Simulation summary

[GAM] HfFeBC [P4/nmm] (remark: not the ground state): density of states N(E) averaged over approximately E_F ± 0.2 eV = 0.439 states/eV per atom, electron spin polarization in an energy window around E_F = -4.21 %, maximum site-projected spin moment = 1.954 Bohr magnetons
[r2SCAN+D3(BJ)] C₈H₅NiS₅ [P2₁], at 1.5 GPa: net magnetization = 0.05 μ_B/atom